| formula | space group | theory | energy difference ΔE with respect to the fluorite structure [meV atom⁻¹] |
|---|---|---|---|
| rutile HfO₂ | No. 136 | DFT-PBE | -66.10 |
| anatase-type ZrO2 | I41/amd | SevenNet-l3i5 (machine-learned potential) | -55.01 |